Calculated properties

According to DFT-r2SCAN, Sc₃AgN [C2/c, No. 15] has a V/N of 17 Å3/atom. According to DFT-r2SCAN, CsCl-type ZrZn has a minimum swap energy ΔE_swap over pairs of unlike atoms of 2.24 eV. At the DFT-r2SCAN level, the (170) surface of La3Cu2Si3 [Cmcm] shows a surface energy per unit area of 1.0 J/m2. At the DFT-HSE06 level, Na₃LiWO₅ [P-1, No. 2] shows a calculated direct gap E_g^dir of 5.05 eV and a calculated E_gap with SO coupling of 4.97 eV. At the r2SCAN+rVV10 level, a neutral vacant S site in BaS₃ [P2₁2₁2, No. 18] shows a total magnetic moment difference (cell with one vacancy minus perfect cell) of 0.00 μ_B. At the RPBE level, the (103) facet of DyCu₂Ge₂ [I4/mmm, No. 139] shows a DFT-RPBE adsorption energy E_ads of H of 0.05 eV. According to the study of a defect (r2SCAN+rVV10, against HSE06's band edges), interstitial Ag in Sb2SiTe4 [R-3m] has a formation energy of the defect with the Fermi level at mid-gap, under growth conditions that favour it of 0.88 eV and a formation energy of the interstitial with the Fermi level at midgap, referenced to the pure element of 0.88 eV. According to DFT-HSE06, BiGaO₃ [Pcca, No. 54] has a HSE06 Fermi surface complexity factor for electrons of 1, a HSE06 electron effective mass along the lightest direction of 0.36 m0, a HSE06 electron effective mass along the heaviest direction of 0.43 m0, a HSE06 minimum direct CB1–CB2 splitting near the CBM of 1.45 eV, an assured n-type complexity factor calculated with the HSE06 hybrid functional of 1 and an assured HSE06 electron DOS effective mass of 0.39 m0. According to r2SCAN+rVV10, La₂CoGaO₆ [R-3, No. 148] has a shear modulus μ of 70 GPa and an elastic modulus (E) of 188 GPa. At the r2SCAN+rVV10 level, DyBiBr₆ [C2, No. 5] shows an enthalpy of formation of -1.5 eV per atom. At the learned potential, on a structure that it relaxed and DFT didn't level, the (010) facet of CaRuSn₂ [Cmcm, No. 63] shows a CO adsorption energy from a machine learning potential (structure relaxed with that potential, not DFT) of -1.54 eV. At the DFT-r2SCAN level, Pd₂BiTe [P-6m2, No. 187] shows a shear modulus μ of 27 GPa and an elastic modulus (E) of 74 GPa. According to r2SCAN with independent particles and G0W0's gap, La₂NBr₂F [Ibam, No. 72] (gap: G0W0, wavelength: 589, thickness: 500) has a polarization anisotropy of the absorption onset of 0.22 eV, an optical absorption coefficient α at 589 nm of 0.00 per μm, a photovoltaic efficiency limit for an absorber thickness of 500 nm of 0.0 %, an electronic contribution to the relative permittivity at the independent-particle level of 4.14 and a constringence of 33.6. At the r2SCAN, against HSE06's band edges level, a Ni atom occupying a Ga lattice site in GaAl₃N₄ [Pm, No. 6] shows a donor ionization energy of 4.20 eV, an acceptor level above the VBM of 2.67 eV and a deepest defect transition level, from the nearer of the VBM and CBM of 2.26 eV. At the DFT-r2SCAN level, Tl₂Ir₂O₇ pyrochlore shows a largest site-resolved magnetic moment of 0.45 μ_B, a saturation magnetization of 0.17 T, a magnitude of the spin polarisation P at the Fermi energy of 97 % and an energetic preference for ferromagnetism over the lowest-lying alternative ordering of 8 meV per magnetic atom. According to r2SCAN0, BiMg₁₅Si₈O₃₂ [R-3m, No. 166] (remark: the magnetic order is undecided) has a net magnetization of 0.0 μ_B/atom.